RhAg₆ (I4/mmm, #139) by PET-OMat-S (machine-learned potential) => lowest q = 0 optical phonon frequency ν_opt (minus sign if imaginary) 42.79 cm-1